1. La₄RhPd (space group P4/mcc): TM (remark: doubtful: it includes the strain energy of another functional's geometry) ΔH_f -0.41 eV/atom
2. Gd₃YCu₂O₈ (space group Amm2): PBEsol ΔH_f -2.73 eV/atom
3. Pd₃As₂(010) (space group Ibam), 10.2 Å slab: PBEsol WF 4.63 eV
4. Zr₂Pt₂Ga(100) (space group C2/c), 17.7 Å slab: r²SCAN surface energy 1.96 J m-2